Calculated properties

According to HISS, an arsenic-on-nitrogen substitution in Al1 N1 (M_tot = 2 μ_B at q = +2, M_tot = 1 μ_B at q = +1) (remark: the spin is unsure; such values missed their lab check) has a relaxation energy (charge +2, from the geometry of charge +1) of 0.71 eV, a Huang Rhys factor (charge +2, from the geometry of charge +1) of 14, an effective phonon energy (charge +2, along the +2/+1 configuration coordinate) of 43 meV, a relaxation energy (charge +1, from the geometry of charge +2) of 0.79 eV, a Huang Rhys factor (charge +1, from the geometry of charge +2) of 15 and an effective phonon energy (charge +1, along the +2/+1 configuration coordinate) of 45 meV.

According to DD-r²SCAN, an interstitial chromium atom paired with a substitutional zinc atom in Si (M_tot = 4 μ_B at q = 0, M_tot = 5 μ_B at q = -1) (remark: such values missed their lab check) has a relaxation energy (charge 0, from the geometry of charge -1) of 0.08 eV, a Huang Rhys factor (charge 0, from the geometry of charge -1) of 4.0, an effective phonon energy (charge 0, along the 0/-1 configuration coordinate) of 20 meV, a relaxation energy (charge -1, from the geometry of charge 0) of 0.08 eV, a Huang Rhys factor (charge -1, from the geometry of charge 0) of 3.9 and an effective phonon energy (charge -1, along the 0/-1 configuration coordinate) of 21 meV.

According to DD-r²SCAN, an interstitial tungsten atom in α-Al2O3 (M_tot = 1 μ_B at q = -1, M_tot = 0 μ_B at q = -2) (remark: one charge is never the lowest (negative U); such values missed their lab check) has a relaxation energy (charge -1, from the geometry of charge -2) of 1.14 eV, a Huang Rhys factor (charge -1, from the geometry of charge -2) of 16, an effective phonon energy (charge -1, along the -1/-2 configuration coordinate) of 62 meV, a relaxation energy (charge -2, from the geometry of charge -1) of 1.11 eV, a Huang Rhys factor (charge -2, from the geometry of charge -1) of 16 and an effective phonon energy (charge -2, along the -1/-2 configuration coordinate) of 60 meV.

At the HSE06 level, a vacancy on the silicon sublattice paired with a boron-on-carbon substitution in 4H-SiC (space group P63mc) (hexagonal-site C plus hexagonal-site Si, spin moment 0 μB at q = +1, 1 μB at q = 0) (remark: one charge is never the lowest (negative U); the same atoms are lower as another defect; the spin is unsure; it has rearranged away from the named sites; such values missed their lab check) shows a relaxation energy (charge +1, from the geometry of charge 0) of 0.56 eV, a Huang Rhys factor (charge +1, from the geometry of charge 0) of 13, an effective phonon energy (charge +1, along the +1/0 configuration coordinate) of 38 meV, a relaxation energy (charge 0, from the geometry of charge +1) of 0.54 eV, a Huang Rhys factor (charge 0, from the geometry of charge +1) of 12 and an effective phonon energy (charge 0, along the +1/0 configuration coordinate) of 40 meV.